Computed values

## a free-standing (111) film of 2 cation layers cut from polar orthorhombic (Pca21) HfO2, polar axis c, in-plane lattice relaxed, with areas as cut, bare, faces named by its polarization as cut
r²SCAN+rVV10 results
remark: not checked against measurements
E(parent bulk) − E(monoclinic P21/c bulk): 44.8 meV per cation

## free-standing (111) slab of polar orthorhombic (Pca21) Hf0.5Zr0.5O2 with 2 cation layers, polar axis c, Hf and Zr in alternate planes, bare
one-shot HSE06 on r²SCAN+rVV10 orbitals and geometries results
remark: not checked against measurements
E(parent bulk) − E(monoclinic P21/c bulk): 66.1 meV per cation

## free-standing (011) slab of polar orthorhombic (Pca21) ZrO2 with 8 cation layers, polar axis c, with 2 × (OH⁻ added on the positive face and H⁺ added on the negative face) per 38 Å² cell
r²SCAN on r²SCAN+rVV10 geometries results
remark: not checked against measurements
E(parent bulk) − E(monoclinic P21/c bulk): 50.0 meV per cation